DFT results

Q: What does r2SCAN+rVV10 give for the ligand transfer O* + COF2 → O-COF* + F*, which hands F to a top In atom (originally bonded to 5 O) on clean In₂O₃(111), bixbyite (D5_3) structure (surface unit cell of 1.78 nm²) (remark: not checked against measurements)?
A: The adsorption energy before reaction (negative if bound) is -1.52 eV and the reaction energy relative to the separated reactants is -1.48 eV.

Task: estimate the HSE06 result for Oᵢ in monoclinic zirconia (ground-state structure at each charge state q) (remark: not checked against measurements).
Answer: ε(0/2-) − E_v 2.52 eV, pressure coefficient of the (0/-2) charge transition level with respect to the valence band edge -6 meV/GPa and linear pressure coefficient of E_CBM − ε(0/-2) 3 meV/GPa

Task: estimate the scalar-relativistic PBE0 result for an isolated pair of neutral V and Pt atoms (lowest electronic state found, classical scattering by the repulsive part of the potential, by centre-of-mass energy) (remark: not checked against measurements).
Answer: diffusion cross section at 100 eV 4.11 Å², diffusion cross section at 300 eV 2.70 Å², diffusion cross section at 1000 eV 1.56 Å² and diffusion cross section at 3000 eV 0.847 Å²

Task: estimate the r2SCAN+rVV10 result for Pca2₁ HfO₂ with 3.12% Be on cation sites, compensated by vacancies on 1.56% of O sites (Hf₃₁BeO₆₃ SQS (one configuration), (111) film, in-plane strain +2% biaxial, single domain, long axis labelled 1, polarization axis labelled 3 with its sense taken from the fluorite parent) (remark: not checked against measurements).
Answer: piezoelectric stress coefficient e33 -1.74 C/m2, piezoelectric stress coefficient e31 -2.36 C/m2, piezoelectric stress coefficient e32 -1.63 C/m2, piezoelectric stress coefficient e15 -0.24 C/m2 and piezoelectric stress coefficient e24 0.58 C/m2

Q: What does ωB97M(2) with measured sublimation enthalpies give for the reaction Ir(EtCp)(chd)(g) + 3/16 chd(g) → Ir(s) + cyclo[C(CHCH3)CHCHCHCH](g) + C6H6(g) + 9/8 CH4(g) (chd: 1,3-cyclohexadiene) (remark: the same calculation in ωB97M-V missed its lab check)?
A: The enthalpy of reaction at 298 K is 0.47 eV.

Task: estimate the r2SCAN with HSE06 band edges result for Te on Ge's site in GeSi3 (P-4m2) (an ordered alloy) (remark: a further charge may be stable; this method missed its lab check).
Answer: highest stable charge state 2 e and lowest value of q among the stable charge states 0.00 e

Task: estimate the optB88-vdW//rev-vdW-DF2 result for the reaction Co(Cp)* → Co(cyclo[CCHCHCHCH])* + H* on Al/Co-terminated CoAl(110) (remark: this method puts whole depositions too far uphill).
Answer: reaction energy for separately adsorbed reactants and products 0.46 eV

Q: What does HSE06 on r2SCAN geometries give for a Ga atom (neighbours O at 1.86, 1.89 and 1.89 Å; H at 1.53 Å; nearest metal In at 3.00 Å; 1.53 Å from the defect) at an O vacancy holding two H (charge 0; as two H on metals; the missing O was bonded to 1 In and 2 Ga; nearest metals Ga at 1.8 Å, In at 2.2 Å, Ga at 2.5 Å, Ga at 2.9 Å and Ga at 3.5 Å) in amorphous indium gallium oxide with an atomic In:Ga ratio of 3:1 (remark: such values missed their lab check; a learned potential made the glass)?
A: The quadrupole interaction constant C_Q of the ⁷¹Ga nucleus is -34.1 MHz and the asymmetry η_Q of the quadrupole coupling tensor is 0.24.